DFT results

Q: What does r2SCAN give for Cu8Sn (#139) (slab: large) (remark: −1.46 eV on another face)?
A: The Ead of S using r²SCAN is -2.02 eV.

Task: estimate the r2SCAN result for the (111) surface plane of 3C-Ag.
Answer: Ead of S using r²SCAN -0.53 eV